interstitial H2O (molecular or as 2 OH) in low-density amorphous InGaZnO4 (ρ = 4.75 g/cm³), mean over sites beside voids, Fermi level at the conduction band minimum, against water vapour / HSE06 (remark: a learned potential made the glass; not checked against measurements, and a related check on crystals missed; without dispersion) / formation energy (charge 0, as two hydroxyls) -1.46 eV / formation energy (charge 0, as a whole molecule) -1.00 eV
α-cristobalite SiO2(101) with 4.9 single silanols per nm², reaction O-GaMe2* + O → O-GaMe(CH2)* + OH (hydrogen abstraction by a radical; following O-H* + GaMe3 → O-GaMe2* + CH4; the grafted Ga is bonded to one O and one OH of the surface), 1.63 nm² cell / r2SCAN+rVV10 / energy of the slab's highest occupied state with respect to vacuum after reaction and desorption of any gaseous byproduct -6.51 eV / lowest unoccupied energy level of the product slab with respect to vacuum, without any gaseous by-product -3.46 eV / shift in the cell's dipole toward the vacuum after the step and purge of any gaseous product, referenced to the pre-step surface 0.05 e Å